[r²SCAN] monoclinic Ta4Nb3Au2 (space group C2/m): ε2^inter(3 eV) = 16, ε2^inter(5 eV) = 12
[r²SCAN] LuTa7O19 (space group P-6c2): G-modulus = 59.6 GPa, Young's modulus = 163 GPa, negative ratio of transverse to axial strain = 0.37, ρ = 8.75 g/cm3, bulk modulus of elasticity = 202 GPa, universal elastic anisotropy index = 2.4